crystal, symmetry, functional, result
LiHfNiAl, "F-43m, no. 216", r²SCAN, minimum hafnium–nickel bond distance d_min 2.63 Å; minimum lithium–aluminum bond distance d_min 2.63 Å; minimum lithium–hafnium bond distance d_min 2.63 Å
Tl2Np2ZrSe6, "C2/m, no. 12", r²SCAN+rVV10, minimum zirconium–selenium bond distance d_min 2.72 Å; minimum neptunium–selenium bond distance d_min 2.91 Å; minimum thallium–selenium bond distance d_min 3.23 Å
La4IrSn, "C2/c, no. 15", r²SCAN, minimum lanthanum–iridium bond distance d_min 2.77 Å; minimum lanthanum–tin bond distance d_min 3.38 Å
Sr4NbVO8, Cmmm, r²SCAN+U, minimum niobium–oxygen bond distance d_min 1.96 Å; minimum vanadium–oxygen bond distance d_min 1.99 Å; minimum strontium–oxygen bond distance d_min 2.43 Å